Computed values

formula	system	method	remark	result
free pair of neutral hydrogen and potassium atoms	lowest-lying state found, unrestricted orbitals	scalar-relativistic CCSD(T)	unlike r2SCAN's	number of excess majority-spin electrons at a distance of 0.2 Å 0.00
free pair of neutral iron and thallium atoms	lowest-lying state found, unrestricted orbitals	scalar-relativistic ωB97M-V	unlike r2SCAN's	number of excess majority-spin electrons at a distance of 1 Å 1; number of excess majority-spin electrons at a distance of 1.6 Å 1
free pair of neutral lead and bismuth atoms	lowest-lying state found, unrestricted orbitals	scalar-relativistic r²SCAN	spin-contaminated, so the true ground state's may differ	number of excess majority-spin electrons at a distance of 0.9 Å 1
free pair of neutral phosphorus and potassium atoms	lowest-lying state found, unrestricted orbitals	scalar-relativistic r²SCAN	-	number of excess majority-spin electrons at a distance of 0.45 Å 0.00; number of excess majority-spin electrons at a distance of 0.5 Å 0.00; number of excess majority-spin electrons at a distance of 0.6 Å 0.00; number of excess majority-spin electrons at a distance of 0.7 Å 2; number of excess majority-spin electrons at a distance of 0.8 Å 4; number of excess majority-spin electrons at a distance of 0.9 Å 0.00
free pair of neutral niobium and ruthenium atoms	lowest-lying state found, unrestricted orbitals	scalar-relativistic r²SCAN	-	number of excess majority-spin electrons at a distance of 0.3 Å 3; number of excess majority-spin electrons at a distance of 0.35 Å 1; number of excess majority-spin electrons at a distance of 0.45 Å 3; number of excess majority-spin electrons at a distance of 0.5 Å 3; number of excess majority-spin electrons at a distance of 0.6 Å 3; number of excess majority-spin electrons at a distance of 0.7 Å 3
free pair of neutral sodium and arsenic atoms	lowest-lying state found, unrestricted orbitals	scalar-relativistic r²SCAN	-	number of excess majority-spin electrons at a distance of 0.2 Å 2; number of excess majority-spin electrons at a distance of 0.25 Å 0.00; number of excess majority-spin electrons at a distance of 0.3 Å 0.00; number of excess majority-spin electrons at a distance of 0.35 Å 0.00; number of excess majority-spin electrons at a distance of 0.4 Å 0.00; number of excess majority-spin electrons at a distance of 0.45 Å 0.00
pair of neutral Tl atoms in vacuum	lowest-lying state found, unrestricted orbitals	scalar-relativistic r²SCAN	spin-contaminated, so the true ground state's may differ	number of excess majority-spin electrons at a distance of 0.6 Å 2
free pair of neutral rhodium and tungsten atoms	lowest-lying state found, unrestricted orbitals	scalar-relativistic r²SCAN	-	number of excess majority-spin electrons at a distance of 1 Å 3; number of excess majority-spin electrons at a distance of 1.1 Å 3; number of excess majority-spin electrons at a distance of 1.2 Å 3; number of excess majority-spin electrons at a distance of 1.3 Å 3; number of excess majority-spin electrons at a distance of 1.4 Å 3; number of excess majority-spin electrons at a distance of 1.5 Å 3
free pair of neutral phosphorus and iridium atoms	lowest-lying state found, unrestricted orbitals	scalar-relativistic r²SCAN	-	number of excess majority-spin electrons at a distance of 0.25 Å 2; number of excess majority-spin electrons at a distance of 0.3 Å 2; number of excess majority-spin electrons at a distance of 0.35 Å 2; number of excess majority-spin electrons at a distance of 0.4 Å 2; number of excess majority-spin electrons at a distance of 0.45 Å 2; number of excess majority-spin electrons at a distance of 0.5 Å 2
an isolated pair of neutral Be and Cr atoms	lowest electronic state found, spin-unrestricted	scalar-relativistic LDA	unlike r2SCAN's	number of excess majority-spin electrons at a distance of 1.3 Å 2
free pair of neutral aluminum and rhodium atoms	lowest-lying state found, unrestricted orbitals	scalar-relativistic r²SCAN	-	number of excess majority-spin electrons at a distance of 0.2 Å 2; number of excess majority-spin electrons at a distance of 0.25 Å 2; number of excess majority-spin electrons at a distance of 0.3 Å 2; number of excess majority-spin electrons at a distance of 0.35 Å 2; number of excess majority-spin electrons at a distance of 0.4 Å 2; number of excess majority-spin electrons at a distance of 0.45 Å 2
free pair of neutral hafnium and platinum atoms	lowest-lying state found, unrestricted orbitals	scalar-relativistic r²SCAN	-	number of excess majority-spin electrons at a distance of 1.1 Å 2; number of excess majority-spin electrons at a distance of 1.2 Å 2; number of excess majority-spin electrons at a distance of 1.3 Å 2; number of excess majority-spin electrons at a distance of 1.4 Å 2
free pair of neutral lithium and copper atoms	lowest-lying state found, unrestricted orbitals	scalar-relativistic r²SCAN	-	number of excess majority-spin electrons at a distance of 1.3 Å 0.00; number of excess majority-spin electrons at a distance of 1.4 Å 0.00; number of excess majority-spin electrons at a distance of 1.5 Å 0.00; number of excess majority-spin electrons at a distance of 1.6 Å 0.00; number of excess majority-spin electrons at a distance of 1.8 Å 0.00
an isolated pair of neutral Cl and Kr atoms	lowest electronic state found, spin-unrestricted	scalar-relativistic r²SCAN	-	number of excess majority-spin electrons at a distance of 0.2 Å 1; number of excess majority-spin electrons at a distance of 0.25 Å 1; number of excess majority-spin electrons at a distance of 0.3 Å 1; number of excess majority-spin electrons at a distance of 0.35 Å 1; number of excess majority-spin electrons at a distance of 0.4 Å 1; number of excess majority-spin electrons at a distance of 0.45 Å 1
free pair of neutral cobalt and krypton atoms	lowest-lying state found, unrestricted orbitals	scalar-relativistic r²SCAN	-	number of excess majority-spin electrons at a distance of 0.25 Å 1; number of excess majority-spin electrons at a distance of 0.3 Å 1; number of excess majority-spin electrons at a distance of 0.35 Å 1; number of excess majority-spin electrons at a distance of 0.4 Å 5; number of excess majority-spin electrons at a distance of 0.45 Å 5; number of excess majority-spin electrons at a distance of 0.5 Å 1
free pair of neutral scandium and lutetium atoms	lowest-lying state found, unrestricted orbitals	scalar-relativistic r²SCAN	-	number of excess majority-spin electrons at a distance of 0.7 Å 2; number of excess majority-spin electrons at a distance of 0.8 Å 2; number of excess majority-spin electrons at a distance of 0.9 Å 0.00; number of excess majority-spin electrons at a distance of 1 Å 0.00; number of excess majority-spin electrons at a distance of 1.1 Å 4; number of excess majority-spin electrons at a distance of 1.2 Å 4
free pair of neutral carbon and strontium atoms	lowest-lying state found, unrestricted orbitals	scalar-relativistic MP2	unlike r2SCAN's	number of excess majority-spin electrons at a distance of 1.8 Å 0.00
an isolated pair of neutral Be and As atoms	lowest electronic state found, spin-unrestricted	scalar-relativistic r²SCAN	-	number of excess majority-spin electrons at a distance of 1.4 Å 1; number of excess majority-spin electrons at a distance of 1.5 Å 1; number of excess majority-spin electrons at a distance of 1.6 Å 1; number of excess majority-spin electrons at a distance of 1.8 Å 1; number of excess majority-spin electrons at a distance of 2 Å 3
free pair of neutral iron and niobium atoms	lowest-lying state found, unrestricted orbitals	scalar-relativistic r²SCAN	-	number of excess majority-spin electrons at a distance of 0.6 Å 3; number of excess majority-spin electrons at a distance of 0.7 Å 1; number of excess majority-spin electrons at a distance of 0.8 Å 1; number of excess majority-spin electrons at a distance of 0.9 Å 1; number of excess majority-spin electrons at a distance of 1 Å 1; number of excess majority-spin electrons at a distance of 1.3 Å 1
an isolated pair of neutral Li and W atoms	lowest electronic state found, spin-unrestricted	scalar-relativistic r²SCAN	-	number of excess majority-spin electrons at a distance of 0.125 Å 3; number of excess majority-spin electrons at a distance of 0.15 Å 3; number of excess majority-spin electrons at a distance of 0.2 Å 3; number of excess majority-spin electrons at a distance of 0.25 Å 3; number of excess majority-spin electrons at a distance of 0.3 Å 3; number of excess majority-spin electrons at a distance of 0.35 Å 3
free pair of neutral bromine and lanthanum atoms	lowest-lying state found, unrestricted orbitals	scalar-relativistic r²SCAN	-	number of excess majority-spin electrons at a distance of 0.3 Å 0.00; number of excess majority-spin electrons at a distance of 0.35 Å 2; number of excess majority-spin electrons at a distance of 0.4 Å 2; number of excess majority-spin electrons at a distance of 0.45 Å 2; number of excess majority-spin electrons at a distance of 0.5 Å 0.00; number of excess majority-spin electrons at a distance of 0.6 Å 6
free pair of neutral oxygen and indium atoms	lowest-lying state found, unrestricted orbitals	scalar-relativistic r²SCAN	-	number of excess majority-spin electrons at a distance of 1.8 Å 1
an isolated pair of neutral Pd and Cd atoms	lowest electronic state found, spin-unrestricted	scalar-relativistic Hartree-Fock	unlike r2SCAN's	number of excess majority-spin electrons at a distance of 0.45 Å 6; number of excess majority-spin electrons at a distance of 1.1 Å 4; number of excess majority-spin electrons at a distance of 1.3 Å 2
free pair of neutral neon and potassium atoms	lowest-lying state found, unrestricted orbitals	scalar-relativistic r²SCAN	spin-contaminated, so the true ground state's may differ	number of excess majority-spin electrons at a distance of 0.5 Å 1
free pair of neutral bromine and tungsten atoms	lowest-lying state found, unrestricted orbitals	scalar-relativistic Hartree-Fock	unlike r2SCAN's	number of excess majority-spin electrons at a distance of 0.4 Å 3; number of excess majority-spin electrons at a distance of 0.5 Å 3; number of excess majority-spin electrons at a distance of 0.7 Å 3; number of excess majority-spin electrons at a distance of 0.8 Å 3; number of excess majority-spin electrons at a distance of 0.9 Å 3; number of excess majority-spin electrons at a distance of 1 Å 3
an isolated pair of neutral Ca and La atoms	lowest electronic state found, spin-unrestricted	scalar-relativistic r²SCAN	spin-contaminated, so the true ground state's may differ	number of excess majority-spin electrons at a distance of 0.4 Å 1; number of excess majority-spin electrons at a distance of 0.45 Å 1; number of excess majority-spin electrons at a distance of 2.4 Å 3; number of excess majority-spin electrons at a distance of 2.6 Å 3; number of excess majority-spin electrons at a distance of 2.8 Å 3
free pair of neutral lithium and beryllium atoms	lowest-lying state found, unrestricted orbitals	scalar-relativistic r²SCAN	-	number of excess majority-spin electrons at a distance of 2 Å 1; number of excess majority-spin electrons at a distance of 2.2 Å 1
free pair of neutral vanadium and bromine atoms	lowest-lying state found, unrestricted orbitals	scalar-relativistic CCSD(T)	unlike r2SCAN's	number of excess majority-spin electrons at a distance of 1 Å 0.00; number of excess majority-spin electrons at a distance of 1.2 Å 2; number of excess majority-spin electrons at a distance of 1.3 Å 2; number of excess majority-spin electrons at a distance of 1.4 Å 2; number of excess majority-spin electrons at a distance of 1.5 Å 2
free pair of neutral antimony and tungsten atoms	lowest-lying state found, unrestricted orbitals	scalar-relativistic r²SCAN	-	number of excess majority-spin electrons at a distance of 1.1 Å 1; number of excess majority-spin electrons at a distance of 1.2 Å 1; number of excess majority-spin electrons at a distance of 1.3 Å 1; number of excess majority-spin electrons at a distance of 1.4 Å 1; number of excess majority-spin electrons at a distance of 1.5 Å 3; number of excess majority-spin electrons at a distance of 1.6 Å 3
an isolated pair of neutral Ag and Cs atoms	lowest electronic state found, spin-unrestricted	scalar-relativistic r²SCAN	-	number of excess majority-spin electrons at a distance of 0.35 Å 0.00; number of excess majority-spin electrons at a distance of 0.4 Å 0.00; number of excess majority-spin electrons at a distance of 0.45 Å 0.00; number of excess majority-spin electrons at a distance of 0.5 Å 0.00; number of excess majority-spin electrons at a distance of 0.7 Å 4; number of excess majority-spin electrons at a distance of 0.8 Å 2
free pair of neutral selenium and thallium atoms	lowest-lying state found, unrestricted orbitals	scalar-relativistic r²SCAN	spin-contaminated, so the true ground state's may differ	number of excess majority-spin electrons at a distance of 0.4 Å 1
an isolated pair of neutral Sc and Rh atoms	lowest electronic state found, spin-unrestricted	scalar-relativistic r²SCAN	-	number of excess majority-spin electrons at a distance of 0.8 Å 0.00; number of excess majority-spin electrons at a distance of 0.9 Å 0.00; number of excess majority-spin electrons at a distance of 1 Å 0.00; number of excess majority-spin electrons at a distance of 1.1 Å 0.00; number of excess majority-spin electrons at a distance of 1.2 Å 0.00; number of excess majority-spin electrons at a distance of 1.3 Å 0.00